First-principles data

Formula  Space group  Case  Theory  Result
(0 0 1) La₃SnO₂ surface  No. 139  outermost layer LaSn, subsurface O  r2SCAN  E_vac − E_F 3.05 eV
(0001) Mn₂TiS₆ surface  No. 164  outermost layer S, subsurface Mn, S and S, from the bulk band edges  r2SCAN+rVV10  EA 5.79 eV